DFT results

mTASK predicts that a sheet of BiTeSe4 in P2/m (1 layer) has a work function of 5.75 eV. DFT-HSE06 gives a sheet of ZrTe (remark: doubtful) an E$_{vac}$ − E$_{CBM}$ of 3.63 eV.